When a C atom (in C10H31N5Ta; bonded to 3 H and N; one of 10 alike) of reacted Ta(NMe2)5 (turned into C10H31N5Ta (with H from the slab, on O)) on amorphous SiO2 with 4.1 OH groups/nm² (adsorbate coverage of 0.69 per nm²) is calculated with r²SCAN+rVV10 (remark: one small patch, and a learned potential made the glass; the surface is metastable, as it has a lower form; other products may be lower), the distance from C to its nearest bonded H neighbour is 1.09 angstrom, the largest bond length d(C–H) is 1.10 angstrom, the C–N bond length is 1.45 angstrom and the height above the topmost non-hydrogen atom of the adsorbate-free surface is 3.3 angstrom.